Calculated properties

## amorphous InGaZnO4 generated with a cooling rate of 3 K/ps, O atom (bonded to 1 In, 1 Ga and 1 Zn; to 1 In, 2 Ga and 1 Zn without the defect; 1.85 Å from the defect) at interstitial H (charge +1; as a hydroxyl; nearest metals Ga at 2.3 Å, Ga at 2.7 Å, In at 2.8 Å, Zn at 2.9 Å and In at 3.0 Å)
LAK on r²SCAN geometries results
remark: such values missed their lab check; a learned potential made the glass; includes a lasting rearrangement of the glass
¹⁷O quadrupolar coupling constant C_Q: -2.82 MHz